When Ba2Au7In12 (No. 174) is calculated with DFT-r2SCAN, the net spin moment is 0.00 Bohr magnetons per atom.